Calculations on Mn3Al2B2 (Cmmm) with r2SCAN yield a net magnetization of 0.00 Bohr magnetons per atom. With HSE06, we obtain for Li<sub>2</sub>VF<sub>6</sub> (P4<sub>2</sub>/mnm, tetragonal) a net magnetization of 0.11 Bohr magnetons per atom. With r2SCAN, we obtain for ZrNF (R-3m, rhombohedral) a net magnetization of 0.00 Bohr magnetons per atom. Calculations on LuAsP4 (P21/m) with r²SCAN+rVV10 yield a net magnetization of 0.00 Bohr magnetons per atom. With r²SCAN+U, we obtain for AgVTeO<sub>5</sub> (P2<sub>1</sub>/c, monoclinic) a net magnetization of 0.00 Bohr magnetons per atom. Calculations on AgNiCo<sub>3</sub>O<sub>8</sub> (R-3m, rhombohedral) with r2SCAN (remark: the magnetic order is undecided) yield a net magnetization of 0.15 Bohr magnetons per atom. With r2SCAN, we obtain for YVO4 (I41/amd) a net magnetization of 0.00 Bohr magnetons per atom. With r2SCAN, we obtain for ZrNbP (Pnma, orthorhombic) a net magnetization of 0.00 Bohr magnetons per atom. With r2SCAN, we obtain for Mg<sub>3</sub>Al<sub>2</sub>Se<sub>6</sub> (R3, rhombohedral) a net magnetization of 0.00 Bohr magnetons per atom. Calculations on GaCrTeO<sub>6</sub> (P4<sub>2</sub>nm, tetragonal) with r²SCAN+U yield a net magnetization of 0.00 Bohr magnetons per atom. With HSE06, we obtain for SrNi4O8 (R-3m) a net magnetization of 0.00 Bohr magnetons per atom. Calculations on Mn2In2O7 (Fd-3m) with r2SCAN yield a net magnetization of 0.55 Bohr magnetons per atom. With r2SCAN, we obtain for KRhCd<sub>3</sub> (Imma, orthorhombic) a net magnetization of 0.00 Bohr magnetons per atom. Calculations on ScAuPb (F-43m) with r2SCAN yield a net magnetization of 0.00 Bohr magnetons per atom. With r2SCAN, we obtain for CoAl<sub>5</sub> (I4/mcm, tetragonal) a net magnetization of 0.00 Bohr magnetons per atom. With r²SCAN+U, we obtain for SrLaMnTaO<sub>6</sub> (Pc, monoclinic) a net magnetization of 0.00 Bohr magnetons per atom. With r2SCAN, we obtain for Zr<sub>4</sub>CoN<sub>2</sub> (Cmcm, orthorhombic) (remark: the magnetic order is undecided) a net magnetization of 0.00 Bohr magnetons per atom. With r2SCAN, we obtain for Ba<sub>2</sub>MgO<sub>3</sub> (Fddd, orthorhombic) a net magnetization of 0.00 Bohr magnetons per atom. Calculations on CrWTe4 (P-6m2) with r²SCAN+rVV10 yield a net magnetization of 0.00 Bohr magnetons per atom. Calculations on NiNb3S6 (P6322) with r²SCAN+rVV10 yield a net magnetization of 0.00 Bohr magnetons per atom. Calculations on Ba<sub>4</sub>S<sub>3</sub>Cl (Cmmm, orthorhombic) with r2SCAN yield a net magnetization of 0.00 Bohr magnetons per atom. With r2SCAN, we obtain for Hg<sub>2</sub>SnSe<sub>4</sub> (I-4, tetragonal) a net magnetization of 0.00 Bohr magnetons per atom. With r²SCAN+rVV10, we obtain for Sb2Te2S (R-3m) a net magnetization of 0.00 Bohr magnetons per atom. With r2SCAN, we obtain for SnVO<sub>4</sub> (I4<sub>1</sub>md, tetragonal) (remark: the magnetic order is undecided) a net magnetization of 0.17 Bohr magnetons per atom. With r2SCAN, we obtain for HfTiAs (Pnma, orthorhombic) (remark: the magnetic order is undecided) a net magnetization of 0.00 Bohr magnetons per atom. With r2SCAN, we obtain for In2Ga4O9 (P-1) a net magnetization of 0.00 Bohr magnetons per atom. With r2SCAN, we obtain for ZrRhGa<sub>5</sub> (P4/mmm, tetragonal) a net magnetization of 0.00 Bohr magnetons per atom. With r2SCAN, we obtain for Li<sub>4</sub>Fe<sub>3</sub>GaO<sub>8</sub> (R-3m, rhombohedral) a net magnetization of 0.00 Bohr magnetons per atom. With r2SCAN, we obtain for Ni<sub>2</sub>Zn<sub>3</sub>Si (Fd-3m, cubic) a net magnetization of 0.00 Bohr magnetons per atom. Calculations on Ba<sub>2</sub>CdTe<sub>3</sub> (Pnma, orthorhombic) with r2SCAN yield a net magnetization of 0.00 Bohr magnetons per atom. Calculations on CaAl<sub>12</sub>O<sub>19</sub> (P6<sub>3</sub>/mmc, hexagonal) with r2SCAN yield a net magnetization of 0.00 Bohr magnetons per atom. With HSE06, we obtain for CsCoAlF<sub>6</sub> (Imma, orthorhombic) a net magnetization of 0.00 Bohr magnetons per atom.